rhombohedral CSiTaV (R3m), 10 GPa by DFT (PBEsol) -> electronic DOS in a window of about ±0.2 eV centered on the Fermi energy 0.888 states/eV per atom, mean magnitude of the group velocity on the Fermi surface 3.484 10⁵ m/s
tetragonal AgCuRu (I4mm), ε_biax = +0.5% in the (110) plane by DFT (PBEsol) -> electronic DOS in a window of about ±0.2 eV centered on the Fermi energy 0.884 states/eV per atom, mean magnitude of the group velocity on the Fermi surface 3.968 10⁵ m/s, energy relative to the unstrained structure 0.294 meV atom⁻¹, direction-averaged in-plane stress σip (positive for tension) 0.857 GPa
hexagonal ReSe4Ta (P-6m2), using the TiReSe4 cell parameters by PBE+D3(BJ) -> electronic DOS in a window of about ±0.2 eV centered on the Fermi energy 0.762 states/eV per atom
hcp Cd by r2SCAN meta-GGA -> electronic DOS in a window of about ±0.2 eV centered on the Fermi energy 0.205 states/eV per atom, mean magnitude of the group velocity on the Fermi surface 15.01 10⁵ m/s
orthorhombic HfN4NbTi2 (Pmm2), 6 GPa by DFT-LDA -> electronic DOS in a window of about ±0.2 eV centered on the Fermi energy 0.389 states/eV per atom
Cu2AuAl (Fm-3m) by DFT (PBEsol) -> electronic DOS in a window of about ±0.2 eV centered on the Fermi energy 0.260 states/eV per atom, mean magnitude of the group velocity on the Fermi surface 12.40 10⁵ m/s
rhombohedral CN4Ti5 (R-3m), ε_biax = -1% in the (11-20) plane by DFT (PBEsol) -> electronic DOS in a window of about ±0.2 eV centered on the Fermi energy 0.373 states/eV per atom, energy relative to the unstrained structure 3.761 meV atom⁻¹, direction-averaged in-plane stress σip (positive for tension) -6.276 GPa
orthorhombic ordered Hf0.5Ti0.5Se2 (Cmmm) by DFT-LDA -> electronic DOS in a window of about ±0.2 eV centered on the Fermi energy 0.165 states/eV per atom